Q: What does rev-vdW-DF2 give for WMo<sub>2</sub>Ta<sub>3</sub>B<sub>6</sub> [C2, #5]?
A: The density of states within about 0.4 eV of the Fermi energy is 0.350 states/eV per atom.